According to DFT (PBEsol), ZrSiO₄ [P2₁, no. 4] has a mean distance from the Si site to its 7 nearest neighbours of 2.073 Å.